{"compound": "monoclinic Al3As5In5P3", "space_group": "#6", "system": "As_P⁰ (next to 3 Al and 1 In), supercell size: 32 atoms, reference: pure elements", "method": "hybrid DFT (HSE06)", "formation enthalpy [eV]": 0.02}
{"compound": "tetragonal BiI2O2Y", "space_group": "#99", "system": "I_Bi⁰, supercell size: 24 atoms, reference: pure elements", "method": "HSE06+D3(BJ)", "remark": "doubtful: it includes the strain energy of another functional's geometry", "formation enthalpy [eV]": 3.68}
{"compound": "monoclinic HfPbSe4Tl2", "space_group": "#15", "system": "Tl_Pb⁰, supercell size: 32 atoms, reference: pure elements", "method": "DFT (PBEsol)", "formation enthalpy [eV]": 0.82}
{"compound": "YTaGe", "space_group": "I4/mmm", "system": "neutral Ge-on-Ta antisite, 30-atom cell, from the pure elements", "method": "hybrid DFT (HSE06)", "remark": "doubtful: it includes the strain energy of another functional's geometry", "formation enthalpy [eV]": 0.09}
{"compound": "cubic Fe4TiZn", "space_group": "#216", "system": "V_Fe⁰, supercell size: 24 atoms, reference: pure elements", "method": "r2SCAN+rVV10", "remark": "doubtful", "formation enthalpy [eV]": 1.40}
{"compound": "cubic AgIrScZr", "space_group": "#216", "system": "V_Ir⁰, supercell size: 32 atoms, reference: pure elements", "method": "r2SCAN+SOC", "formation enthalpy [eV]": 3.19}
{"compound": "tetragonal NbRu6Ta2Ti3", "space_group": "#107", "system": "Ru_Ti⁰ (site 3 of 3), supercell size: 24 atoms, reference: pure elements", "method": "r2SCAN+SOC", "remark": "doubtful: it includes the strain energy of another functional's geometry", "formation enthalpy [eV]": 1.68}
{"compound": "tetragonal InNbPt6", "space_group": "#123", "system": "V_In⁰, supercell size: 32 atoms, reference: pure elements", "method": "DFT (r2SCAN)", "formation enthalpy [eV]": 2.23}
{"compound": "monoclinic CGe2Si", "space_group": "#6", "system": "V_C⁰ (site 1 of 3), supercell size: 24 atoms, reference: pure elements", "method": "DFT (r2SCAN)", "formation enthalpy [eV]": 0.32}
{"compound": "orthorhombic O3Sn2Zn", "space_group": "#31", "system": "V_Zn⁰, supercell size: 24 atoms, reference: pure elements", "method": "r2SCAN+rVV10", "formation enthalpy [eV]": 2.54}
{"compound": "monoclinic CuLi2O4Rh", "space_group": "#10", "system": "Li_Rh⁰, supercell size: 32 atoms, reference: pure elements", "method": "DFT (r2SCAN)", "formation enthalpy [eV]": -0.72}
{"compound": "triclinic CuPt8Y3", "space_group": "#1", "system": "V_Pt⁰ (site 4 of 4), supercell size: 36 atoms, reference: pure elements", "method": "MS-B86bl", "remark": "doubtful: it includes the strain energy of another functional's geometry", "formation enthalpy [eV]": 2.25}